Calculated properties

α-cristobalite SiO₂(101) surface with 4.9 single silanol groups per nm², O atom (in a molecule with no bond to the surface; bonded to C; accepting 2 H bonds from O) of intact adsorbed hexafluoroacetylacetone (enol), surface coverage 0.61 nm⁻²
functional: r2SCAN ΔSCF on r2SCAN+rVV10 geometries
remark: its lab check passed, but had no case like this
O 1s core-electron binding energy (CEBE) from the adsorbate-free substrate's vacuum level on a scale anchored to one measured line: 538.91 eV
O 1s relative binding energy (substrate line set to zero): 0.94 eV
initial-state contribution to the O 1s core-level shift relative to the substrate peak: 1.45 eV
final-state (screening) contribution to the O 1s binding energy shift from the substrate line: -0.51 eV

amorphous InGaZnO₄, O atom (bonded to 1 In and 2 Ga; 2.67 Å from the defect) at an O vacancy holding one H (charge +1; as H on metal; the missing O was bonded to 1 In, 1 Ga and 1 Zn; nearest metals Zn at 2.0 Å, Ga at 2.0 Å, In at 2.5 Å, Ga at 2.7 Å and Ga at 3.1 Å)
functional: DFT-r2SCAN
remark: such values missed their lab check; a learned potential made the glass
¹⁷O C_Q: 5.46 MHz
η (EFG): 0.25

free-standing (001) slab of polar orthorhombic (Pca21) HfO₂ with 6 cation layers, [001] polar axis, two-sided HF adsorption, 2 per side per 26 Å² cell, sides defined by the as-cut polarization
functional: r2SCAN+rVV10
remark: not checked against measurements
parent bulk phase energy with the monoclinic (P21/c) bulk set to zero: 44.8 meV per cation

reaction 4/3 AlH3(N(CH3)3)(g) + MoBr4(g) → Mo(s) + 4/3 AlBr3(g) + 4/3 N(CH3)3(g) + 2 H2(g)
functional: CCSD(T) with measured sublimation enthalpies
reaction enthalpy ΔH at T = 298 K: -4.19 eV

α-Al2O3 (R-3c), Ru migration by the interstitial mechanism, path: the lowest for long-range travel within one plane, charge +1
functional: DFT-r2SCAN
remark: a rival form or path lies close; not checked against measurements
volume of migration, defined as +∂E_m/∂p: 4.1 Å3

atomic O on the Ru(0001) surface, 1.7 O atoms/nm², most stable site
functional: RPBE on rescaled rev-vdW-DF2 geometries
remark: the same calculation in rev-vdW-DF2 missed its lab check on pure metals
ΔE_O = E(O*) − E(*) − [E(H₂O, gas) − E(H₂, gas)]: -0.24 eV

gas-phase reaction CH3CH(CH3)OH → CH3CHOH + CH3
functional: optB88-vdW//PBE0-D3(BJ)
remark: not checked against measurements
heat of reaction, ΔH, at 298 K: 341.2 kJ/mol

H/Si(110) at a coverage of one H on every top-layer Si atom, etch step (*Si)(*SiH)SiF2 + HCl(g) → (*SiH)SiClF2 + *SiH (HCl breaking the Si-Si back bond; once the site has reacted with 1 HF), periodic slab with a lateral area of 1.25 nm²
functional: HSE06-D3(BJ)//r2SCAN+rVV10 with a ωB97M-V cluster correction
remark: r2SCAN+rVV10 missed its lab check on barriers
reaction barrier measured from the adsorbed initial state: 2.09 eV
energy of the transition state with respect to the infinitely separated reactants: 1.87 eV
reverse activation energy: 3.44 eV

amorphous Si3N4 with 4.3 NH2 and 4.3 NH per nm², methoxo(methyl)bis(methylcyclopentadienyl)hafnium adsorbed on a full inhibitor layer of acetylacetone (enol) (bound by Hacac + NH2* → C5H7O2* + NH3; 3.4 per nm²), less one molecule per cell,, 1.16 nm² cell
functional: transition-state theory on r2SCAN+rVV10
remark: not checked against measurements; one patch of a glass that a learned potential made; the slab has a lower form; with estimated vibrations
Arrhenius activation energy of molecular desorption at 250 °C: 0.80 eV
log10(A_des / s⁻¹) for molecular desorption at 250 °C: 18.8
log10(k_des/s⁻¹) for molecular desorption at 150 °C: 9.2
log10(k_des/s⁻¹) for molecular desorption at 250 °C: 11.0
log10(k_des/s⁻¹) for molecular desorption at 350 °C: 12.3